Mg$_8$Fe$_2$O$_{11}$ (P-3m1, trigonal) was studied in r²SCAN, by a search for non-collinear orders, where its net moment with spins free to turn equals 0.00 μB per formula unit. MgNiFeRuO6 (R3) was studied in r²SCAN, by a search for non-collinear orders, where its net moment with spins free to turn equals 1.87 μB per formula unit.